Simulation summary

Al4 Cu1 Ni1 Rh6 (I4/mmm) by r2SCAN meta-GGA => density of states within about 0.4 eV of the Fermi level 0.512 states/eV per atom, spin polarisation near the Fermi level -23.27 %, largest spin moment on one atom 1.108 μB, energy of mixing from Rh3CuAl2 and Rh3NiAl2 in the P4/mmm structure -0.183 meV/atom
Al2 Co1 Cu1 Ni1 (P3m1), Au_Cu defect, 1 in 6 by BLYP (remark: doubtful: it includes the strain energy of another functional's geometry) => substitution energy -0.14 eV
Au4 Mg1 Y1 Zn2(11-20) slab (R-3m), 6.7 Å film by r2SCAN meta-GGA (remark: doubtful) => density of states within about 0.2 eV of the Fermi level 0.402 states/eV per atom
Ba1 Co3 Ni1 O8 (R-3m) by PBEsol+DMFT => largest lasting moment of a d shell in the paramagnet 0.417 μB, largest instantaneous moment of a d shell 1.313 μB